Calculated properties

Calculations on Sc<sub>2</sub>SnTe<sub>4</sub> (C2/m) with r²SCAN yield a formation energy per atom of -1.08 eV atom⁻¹.
With r²SCAN, we obtain for Zr<sub>4</sub>C<sub>3</sub>O (C2/m) a formation energy per atom of -1.53 eV atom⁻¹.